Computed values

1. bare cubic TaN(100), distorted, surface Ta atom (bonded to 5 N, and to O of the adsorbate; 0.1 Å below the adsorbate-free surface's top heavy atom; Ta-N 1.96 to 2.35 Å, Ta-adsorbate O 1.94 Å) beside reacted O3 (split into 3 × O (on Ta)), coverage 0.65 per nm²: RPBE ΔSCF on r2SCAN+rVV10 geometries (remark: its lab check passed, but had no case like this; the thin slab distorts; the surface is metastable, as it has a lower form; the slab is probably too thin, so it may be 0.4 eV off; its calibration, in a metal, may not carry over; other products may be lower) Ta 4f7/2 core-level binding energy relative to E_F (calibrated against one experimental peak) 24.31 eV